Calculated properties

According to G0W0@ωB97X-D3(BJ)//ωB97X-D3(BJ), gaseous TaClBr4 (name: tetrabromochlorotantalum) (remark: not checked against measurements) has a binding energy of the occupied level numbered 1 from the HOMO, degenerate sets counted once of 10.3 eV, a binding energy of the occupied level numbered 2 from the HOMO, degenerate sets counted once of 10.8 eV, a binding energy of the occupied level numbered 3 from the HOMO, degenerate sets counted once of 11.1 eV, a binding energy of the occupied level numbered 4 from the HOMO, degenerate sets counted once of 11.2 eV, a binding energy of the occupied level numbered 5 from the HOMO, degenerate sets counted once of 12.2 eV and a binding energy of the occupied level numbered 6 from the HOMO, degenerate sets counted once of 12.5 eV.

According to G0W0@ωB97X-D3(BJ)//ωB97X-D3(BJ), gaseous SnHMe3 (name: hydridotrimethyltin) has a binding energy of the occupied level numbered 1 from the HOMO, degenerate sets counted once of 10.2 eV.

According to G0W0@ωB97X-D3(BJ)//ωB97X-D3(BJ), gaseous InF3(NCMe) (name: (acetonitrile)trifluoroindium) has a binding energy of the occupied level numbered 1 from the HOMO, degenerate sets counted once of 12.9 eV.

According to G0W0@ωB97X-D3(BJ)//ωB97X-D3(BJ), gaseous Zr(NMe2)2(OH)2 (name: bis(dimethylamido)dihydroxozirconium) (remark: not checked against measurements) has a binding energy of the occupied level numbered 1 from the HOMO, degenerate sets counted once of 8.0 eV, a binding energy of the occupied level numbered 2 from the HOMO, degenerate sets counted once of 8.3 eV, a binding energy of the occupied level numbered 3 from the HOMO, degenerate sets counted once of 10.6 eV, a binding energy of the occupied level numbered 4 from the HOMO, degenerate sets counted once of 10.8 eV, a binding energy of the occupied level numbered 5 from the HOMO, degenerate sets counted once of 11.1 eV and a binding energy of the occupied level numbered 6 from the HOMO, degenerate sets counted once of 11.5 eV.

At the G0W0@ωB97X-D3(BJ)//ωB97X-D3(BJ) level, gaseous RhCp(PF3) (name: (cyclopentadienyl)(trifluorophosphine)rhodium) (remark: not checked against measurements; a ground state's spin is unsure) shows a binding energy of the occupied level numbered 1 from the HOMO, degenerate sets counted once of 7.0 eV, a binding energy of the occupied level numbered 2 from the HOMO, degenerate sets counted once of 8.0 eV, a binding energy of the occupied level numbered 3 from the HOMO, degenerate sets counted once of 8.7 eV, a binding energy of the occupied level numbered 4 from the HOMO, degenerate sets counted once of 9.5 eV, a binding energy of the occupied level numbered 5 from the HOMO, degenerate sets counted once of 10.2 eV and a binding energy of the occupied level numbered 6 from the HOMO, degenerate sets counted once of 10.3 eV.

At the G0W0@ωB97X-D3(BJ)//ωB97X-D3(BJ) level, gaseous As(O)H2 (name: dihydridooxoarsenic) (remark: not checked against measurements) shows a binding energy of the occupied level numbered 1 from the HOMO, degenerate sets counted once of 10.2 eV, a binding energy of the occupied level numbered 2 from the HOMO, degenerate sets counted once of 10.9 eV, a binding energy of the occupied level numbered 3 from the HOMO, degenerate sets counted once of 11.3 eV, a binding energy of the occupied level numbered 4 from the HOMO, degenerate sets counted once of 11.5 eV, a binding energy of the occupied level numbered 5 from the HOMO, degenerate sets counted once of 13.1 eV and a binding energy of the occupied level numbered 6 from the HOMO, degenerate sets counted once of 13.5 eV.

At the G0W0@ωB97X-D3(BJ)//ωB97X-D3(BJ) level, gaseous BeMe (name: methylberyllium) (remark: not checked against measurements) shows a binding energy of the occupied level numbered 1 from the HOMO, degenerate sets counted once of 7.9 eV, a binding energy of the occupied level numbered 2 from the HOMO, degenerate sets counted once of 11.4 eV, a binding energy of the occupied level numbered 3 from the HOMO, degenerate sets counted once of 11.8 eV, a binding energy of the occupied level numbered 4 from the HOMO, degenerate sets counted once of 14.0 eV and a binding energy of the occupied level numbered 5 from the HOMO, degenerate sets counted once of 22.0 eV.

According to G0W0@ωB97X-D3(BJ)//ωB97X-D3(BJ), gaseous HfCl4(AsH3) (name: (arsine)tetrachlorohafnium) (remark: not checked against measurements) has a binding energy of the occupied level numbered 1 from the HOMO, degenerate sets counted once of 10.7 eV, a binding energy of the occupied level numbered 2 from the HOMO, degenerate sets counted once of 11.5 eV, a binding energy of the occupied level numbered 3 from the HOMO, degenerate sets counted once of 11.8 eV, a binding energy of the occupied level numbered 4 from the HOMO, degenerate sets counted once of 12.4 eV, a binding energy of the occupied level numbered 5 from the HOMO, degenerate sets counted once of 12.7 eV and a binding energy of the occupied level numbered 6 from the HOMO, degenerate sets counted once of 13.1 eV.

According to G0W0@ωB97X-D3(BJ)//ωB97X-D3(BJ), gaseous Ga(SMe)3 (name: tris(methanethiolato)gallium) has a binding energy of the occupied level numbered 1 from the HOMO, degenerate sets counted once of 9.1 eV.

According to G0W0@ωB97X-D3(BJ)//ωB97X-D3(BJ), gaseous COF2 (name: carbonyl fluoride) has a binding energy of the occupied level numbered 1 from the HOMO, degenerate sets counted once of 13.7 eV, a binding energy of the occupied level numbered 2 from the HOMO, degenerate sets counted once of 14.9 eV, a binding energy of the occupied level numbered 3 from the HOMO, degenerate sets counted once of 16.9 eV, a binding energy of the occupied level numbered 4 from the HOMO, degenerate sets counted once of 17.2 eV, a binding energy of the occupied level numbered 5 from the HOMO, degenerate sets counted once of 17.4 eV and a binding energy of the occupied level numbered 6 from the HOMO, degenerate sets counted once of 19.3 eV.

At the G0W0@ωB97X-D3(BJ)//ωB97X-D3(BJ) level, gaseous HfEt(NMe2)2 (name: bis(dimethylamido)(ethyl)hafnium) (remark: not checked against measurements) shows a binding energy of the occupied level numbered 1 from the HOMO, degenerate sets counted once of 5.8 eV, a binding energy of the occupied level numbered 2 from the HOMO, degenerate sets counted once of 8.3 eV, a binding energy of the occupied level numbered 3 from the HOMO, degenerate sets counted once of 8.6 eV, a binding energy of the occupied level numbered 4 from the HOMO, degenerate sets counted once of 8.8 eV, a binding energy of the occupied level numbered 5 from the HOMO, degenerate sets counted once of 11.0 eV and a binding energy of the occupied level numbered 6 from the HOMO, degenerate sets counted once of 11.4 eV.

According to G0W0@ωB97X-D3(BJ)//ωB97X-D3(BJ), gaseous WF5(NH2) (name: amidopentafluorotungsten) (remark: not checked against measurements) has a binding energy of the occupied level numbered 1 from the HOMO, degenerate sets counted once of 11.8 eV, a binding energy of the occupied level numbered 2 from the HOMO, degenerate sets counted once of 14.5 eV, a binding energy of the occupied level numbered 3 from the HOMO, degenerate sets counted once of 14.5 eV, a binding energy of the occupied level numbered 4 from the HOMO, degenerate sets counted once of 14.9 eV, a binding energy of the occupied level numbered 5 from the HOMO, degenerate sets counted once of 15.4 eV and a binding energy of the occupied level numbered 6 from the HOMO, degenerate sets counted once of 16.3 eV.

According to G0W0@ωB97X-D3(BJ)//ωB97X-D3(BJ), gaseous AlCl3(OH2) (name: aquatrichloroaluminium) has a binding energy of the occupied level numbered 1 from the HOMO, degenerate sets counted once of 11.4 eV.

At the G0W0@ωB97X-D3(BJ)//ωB97X-D3(BJ) level, gaseous AlHF (name: fluorohydridoaluminium) (remark: not checked against measurements) shows a binding energy of the occupied level numbered 1 from the HOMO, degenerate sets counted once of 8.8 eV, a binding energy of the occupied level numbered 2 from the HOMO, degenerate sets counted once of 12.6 eV, a binding energy of the occupied level numbered 3 from the HOMO, degenerate sets counted once of 13.5 eV, a binding energy of the occupied level numbered 4 from the HOMO, degenerate sets counted once of 15.0 eV, a binding energy of the occupied level numbered 5 from the HOMO, degenerate sets counted once of 16.6 eV and a binding energy of the occupied level numbered 6 from the HOMO, degenerate sets counted once of 35.9 eV.

According to G0W0@ωB97X-D3(BJ)//ωB97X-D3(BJ), gaseous SiBr2I2 (name: dibromodiiodosilane) has a binding energy of the occupied level numbered 1 from the HOMO, degenerate sets counted once of 10.0 eV, a binding energy of the occupied level numbered 2 from the HOMO, degenerate sets counted once of 10.3 eV, a binding energy of the occupied level numbered 3 from the HOMO, degenerate sets counted once of 10.7 eV, a binding energy of the occupied level numbered 4 from the HOMO, degenerate sets counted once of 11.1 eV, a binding energy of the occupied level numbered 5 from the HOMO, degenerate sets counted once of 11.6 eV and a binding energy of the occupied level numbered 6 from the HOMO, degenerate sets counted once of 13.2 eV.

At the G0W0@ωB97X-D3(BJ)//ωB97X-D3(BJ) level, gaseous SiMeF (name: fluoro(methyl)silicon) shows a binding energy of the occupied level numbered 1 from the HOMO, degenerate sets counted once of 9.2 eV, a binding energy of the occupied level numbered 2 from the HOMO, degenerate sets counted once of 13.7 eV, a binding energy of the occupied level numbered 3 from the HOMO, degenerate sets counted once of 14.5 eV, a binding energy of the occupied level numbered 4 from the HOMO, degenerate sets counted once of 15.8 eV and a binding energy of the occupied level numbered 5 from the HOMO, degenerate sets counted once of 18.1 eV.

At the G0W0@ωB97X-D3(BJ)//ωB97X-D3(BJ) level, gaseous GaH2(OH2) (name: aquadihydridogallium) (remark: not checked against measurements) shows a binding energy of the occupied level numbered 1 from the HOMO, degenerate sets counted once of 7.1 eV, a binding energy of the occupied level numbered 2 from the HOMO, degenerate sets counted once of 10.3 eV, a binding energy of the occupied level numbered 3 from the HOMO, degenerate sets counted once of 10.8 eV, a binding energy of the occupied level numbered 4 from the HOMO, degenerate sets counted once of 12.8 eV, a binding energy of the occupied level numbered 5 from the HOMO, degenerate sets counted once of 13.2 eV and a binding energy of the occupied level numbered 6 from the HOMO, degenerate sets counted once of 15.0 eV.

At the G0W0@ωB97X-D3(BJ)//ωB97X-D3(BJ) level, gaseous PCl2(SMe) (name: dichloro(methanethiolato)phosphine) shows a binding energy of the occupied level numbered 1 from the HOMO, degenerate sets counted once of 9.9 eV, a binding energy of the occupied level numbered 2 from the HOMO, degenerate sets counted once of 10.0 eV, a binding energy of the occupied level numbered 3 from the HOMO, degenerate sets counted once of 11.6 eV, a binding energy of the occupied level numbered 4 from the HOMO, degenerate sets counted once of 12.2 eV, a binding energy of the occupied level numbered 5 from the HOMO, degenerate sets counted once of 13.0 eV and a binding energy of the occupied level numbered 6 from the HOMO, degenerate sets counted once of 13.3 eV.

According to G0W0@ωB97X-D3(BJ)//ωB97X-D3(BJ), gaseous In(OH)2 (name: dihydroxoindium) (remark: not checked against measurements) has a binding energy of the occupied level numbered 1 from the HOMO, degenerate sets counted once of 8.6 eV, a binding energy of the occupied level numbered 2 from the HOMO, degenerate sets counted once of 11.0 eV, a binding energy of the occupied level numbered 3 from the HOMO, degenerate sets counted once of 11.4 eV, a binding energy of the occupied level numbered 4 from the HOMO, degenerate sets counted once of 12.1 eV, a binding energy of the occupied level numbered 5 from the HOMO, degenerate sets counted once of 12.2 eV and a binding energy of the occupied level numbered 6 from the HOMO, degenerate sets counted once of 13.0 eV.

According to G0W0@ωB97X-D3(BJ)//ωB97X-D3(BJ), gaseous NbO(NH2)3 (name: triamidooxoniobium) (remark: not checked against measurements; a structure keeps a stray imaginary mode) has a binding energy of the occupied level numbered 1 from the HOMO, degenerate sets counted once of 9.0 eV, a binding energy of the occupied level numbered 2 from the HOMO, degenerate sets counted once of 10.3 eV, a binding energy of the occupied level numbered 3 from the HOMO, degenerate sets counted once of 11.6 eV, a binding energy of the occupied level numbered 4 from the HOMO, degenerate sets counted once of 11.9 eV, a binding energy of the occupied level numbered 5 from the HOMO, degenerate sets counted once of 13.5 eV and a binding energy of the occupied level numbered 6 from the HOMO, degenerate sets counted once of 16.4 eV.

At the G0W0@ωB97X-D3(BJ)//ωB97X-D3(BJ) level, gaseous MnOBr (name: bromooxomanganese) (remark: not checked against measurements; spin-contaminated) shows a binding energy of the occupied level numbered 1 from the HOMO, degenerate sets counted once of 10.3 eV, a binding energy of the occupied level numbered 2 from the HOMO, degenerate sets counted once of 10.7 eV, a binding energy of the occupied level numbered 3 from the HOMO, degenerate sets counted once of 10.9 eV, a binding energy of the occupied level numbered 4 from the HOMO, degenerate sets counted once of 11.2 eV, a binding energy of the occupied level numbered 5 from the HOMO, degenerate sets counted once of 11.5 eV and a binding energy of the occupied level numbered 6 from the HOMO, degenerate sets counted once of 11.8 eV.

According to G0W0@ωB97X-D3(BJ)//ωB97X-D3(BJ), gaseous NbOF (name: fluorooxoniobium) (remark: not checked against measurements) has a binding energy of the occupied level numbered 1 from the HOMO, degenerate sets counted once of 8.0 eV, a binding energy of the occupied level numbered 2 from the HOMO, degenerate sets counted once of 8.3 eV, a binding energy of the occupied level numbered 3 from the HOMO, degenerate sets counted once of 12.2 eV, a binding energy of the occupied level numbered 4 from the HOMO, degenerate sets counted once of 12.5 eV, a binding energy of the occupied level numbered 5 from the HOMO, degenerate sets counted once of 12.5 eV and a binding energy of the occupied level numbered 6 from the HOMO, degenerate sets counted once of 14.5 eV.

At the G0W0@ωB97X-D3(BJ)//ωB97X-D3(BJ) level, gaseous Te(OMe)2 (name: dimethoxotellurium) shows a binding energy of the occupied level numbered 1 from the HOMO, degenerate sets counted once of 8.1 eV.

According to G0W0@ωB97X-D3(BJ)//ωB97X-D3(BJ), gaseous Ga(OSiH3) (name: (siloxo)gallium) has a binding energy of the occupied level numbered 1 from the HOMO, degenerate sets counted once of 10.0 eV.